## ZrSiO₄ (100)/Ni (111) interface
r²SCAN+rVV10 with HSE06 band edges results
electron Schottky barrier: 2.19 eV

## Fm-3m Pt(111) on P63mc ZnS(0001)A [4H polytype]
r²SCAN+rVV10 results
minimum interfacial distance: 2.20 angstrom
interface dipole: -0.04 eV

## BaHfₓGe₁₋ₓO₃ (x = 0.25)/YGaₓLu₁₋ₓO₃ (x = 0.25) heterojunction, pseudomorphic on BaHf₀.₂₅Ge₀.₇₅O₃(001)
a dielectric-dependent hybrid with spin–orbit coupling results
valence-band edge of BaHf₀.₂₅Ge₀.₇₅O₃ above that of YGa₀.₂₅Lu₀.₇₅O₃: -0.451 eV
calculated band gap of BaHf₀.₂₅Ge₀.₇₅O₃: 3.598 eV
calculated band gap of YGa₀.₂₅Lu₀.₇₅O₃: 5.941 eV

## a-Si₀.₈Al₀.₂O₁.₉/MoSe₂ monolayer stack
dielectric-dependent PBE0 results
remark: a learned potential made the glass; this method failed its lab check
calculated gate dielectric bandgap: 8.977 eV

## Au3Cu on AlN(000-1)
r²SCAN with HSE06 band edges results
remark: this method failed its lab check
electron Schottky barrier: 4.54 eV
hole Schottky barrier: 1.07 eV

## I41/amd ScPO4(110) on 4H SiC(11-20)
r²SCAN+rVV10 results
W_sep: 1.20 J m-2
minimum interfacial distance: 1.80 angstrom
interface dipole: -1.05 eV

## TaC (001)/Ru (0001) interface
r²SCAN+rVV10 results
W_sep: 3.94 J m-2
W_ad (capped at 2γ_metal): 3.94 J m-2
θ_c: 78 degrees
equilibrium interfacial distance d_0: 2.18 angstrom

## (100)-oriented NiSi contact on (111)-oriented silicon, with tin substituted for silicon at the interface, impurity sheet density 0.65×10¹⁴ cm⁻²
r2SCAN results
remark: the contact is strongly strained; an idealized interface; this method failed its lab check
impurity energy at the interface relative to the Si interior: -0.16 eV
interfacial segregation energy relative to bulk NiSi: -0.69 eV

## ErMg (100) (Pm3̄m)/Ti₆O (0001) (P3̄1c)
r²SCAN+rVV10 results
W_sep: 2.95 J m-2
minimum interfacial distance: 2.79 angstrom
contact potential difference V_CPD: -1.56 eV

## PbTiO₃/LaGaO₃ heterojunction, pseudomorphic on PbTiO₃(001)
a dielectric-dependent hybrid with spin–orbit coupling results
valence-band edge of PbTiO₃ above that of LaGaO₃: 1.176 eV
calculated band gap of PbTiO₃: 2.467 eV
calculated band gap of LaGaO₃: 5.665 eV

## AgGaS₂ (101) (I4̄2d) with an InGaO₃ (112̄0) (P6₃/mmc) overlayer
r²SCAN+rVV10 with HSE06 band edges results
valence-band edge of InGaO₃ above that of AgGaS₂: -1.99 eV
conduction-band edge of InGaO₃ above that of AgGaS₂: -0.96 eV

## InGaP₂ (100) (P4̄m2) [zincblende (110)] with a Gd₂Ti₂O₇ (110) (Fd3̄m) overlayer
r²SCAN+rVV10 with HSE06 band edges results
remark: 4f levels left out
valence-band edge of Gd₂Ti₂O₇ above that of InGaP₂: -2.73 eV
conduction-band edge of Gd₂Ti₂O₇ above that of InGaP₂: -0.02 eV

## O as an interstitial at the interface of PtSi(110) on Si0.5Ge0.5(111), 1.25×10¹⁴ per cm²
r2SCAN results
remark: another sort of site lies lower; the Fermi level reaches a band edge; an idealized interface; this method failed its lab check
change in n-type Schottky barrier height (doped − undoped): -0.02 eV

## BN (110) (F4̄3m)/CoSi₂ (110) (Fm3̄m)
r²SCAN+rVV10 results
remark: an idealized interface; this method failed its lab check
frozen-ion inverse interfacial capacitance: -1.4 m²/F
excess equivalent oxide thickness Δt_eq at fixed ionic positions: -0.5 angstrom

## crystalline Ta3TiN4 on amorphous ZrO2 with 2 O/nm² between them
r2SCAN results
remark: a learned potential made the glass; this method failed its lab check
effective metal work function: 3.951 eV

## InGaO₃ (0001) (P6₃/mmc)/Nb₂O₅ (100) (C2/c)
r²SCAN+rVV10 results
W_sep: 1.28 J m-2
minimum interfacial distance: 1.87 angstrom
interface dipole: 0.79 eV

## SrCaGe (001) (Pnma) with a ZrS₂ (0001) (P3̄m1) overlayer
r²SCAN+rVV10 with HSE06 band edges results
valence-band edge of ZrS₂ above that of SrCaGe: -1.12 eV
conduction-band edge of ZrS₂ above that of SrCaGe: -0.30 eV

## Cr3Ga on diamond(110)
r²SCAN with HSE06 band edges results
remark: this method failed its lab check
electron Schottky barrier: 4.17 eV
hole Schottky barrier: 1.13 eV

## film of LuIr₂ (110) (Fd3̄m) on AlN (112̄0) (P6₃mc)
r²SCAN+rVV10 with HSE06 band edges results
remark: this method failed a lab check: a barrier's change between two metals on one substrate
electron Schottky barrier: 2.82 eV
hole Schottky barrier: 2.82 eV

## ZnSnP₂ (110) (I4̄2d) with a ZnSiAs₂ (110) (I4̄2d) overlayer
r²SCAN+rVV10 with dielectric-dependent hybrid r²SCAN band edges results
remark: not checked against measurements
valence-band edge of ZnSiAs₂ above that of ZnSnP₂: 0.18 eV
conduction-band edge of ZnSiAs₂ above that of ZnSnP₂: 0.17 eV

## Mo₂C (010) (Pbcn)/Na₃Sb (101̄0) (P6₃/mmc)
r²SCAN+rVV10 results
minimum interfacial distance: 2.38 angstrom
interface dipole: 2.50 eV

## HfN (100) (Fm3̄m)/Th₃P₄ (100) (I4̄3d)
r²SCAN+rVV10 results
remark: this method failed a lab check: work of separation
W_sep: 1.76 J m-2

## Mo₃Si on Si (111), with segregated Pt
r²SCAN with HSE06 band edges results
remark: this method failed its lab check
electron Schottky barrier: 0.61 eV
hole Schottky barrier: 0.51 eV

## a-Ta₀.₈Sr₀.₂O₂.₂/GaN stack
r²SCAN with hybrid band edges results
remark: a learned potential made the glass; this method failed a lab check: barrier for electrons
conduction band offset (Ta₀.₈Sr₀.₂O₂.₂ minus GaN): 1.695 eV